Compound; Space group; Case; Method; Remark; Surface formation energy [J/m²]
BaPd4B(001) surface; Pnma; 6.0 Å film; HSE; doubtful: it includes the strain energy of another functional's geometry; 0.85